DFT results

Cr2NiP in I-4 / DFT (PBE) / lattice constant a 9.040 Å / lattice constant c 4.425 Å
Hf3CrCo5Ni3 in R3m / DFT (PBE) / lattice constant a 4.811 Å / lattice constant c 23.63 Å
InGa3Al2N6 in Cm, -1.5% isotropic strain within the (010) plane / DFT (PBEsol) / lattice constant a 16.52 Å / lattice constant b 3.242 Å / lattice constant c 5.128 Å / density 5.585 g/cm³ / mean distance to the nearest neighbour 1.913 Å / shortest distance from Ga to its first shell of neighbours 1.904 Å
LiMg14BiO16 in P4/mmm, +2% biaxial strain in the (001) plane / DFT (PBEsol) / lattice constant a 8.755 Å / lattice constant c 4.263 Å / density 4.128 g/cm³ / mean distance to the nearest neighbour 2.079 Å / shortest distance from Li to its first shell of neighbours 2.132 Å / longest distance from Li to its first shell of neighbours 2.247 Å